First-principles data

intermetallic CaSc₂Cu₉ (space group R3̄m) by r2SCAN => interband ε2 (0.5 eV) 133, interband ε2 (0.75 eV) 61, interband ε2 (1 eV) 39, interband ε2 (1.25 eV) 24, interband ε2 (1.5 eV) 18, interband ε2 (2 eV) 12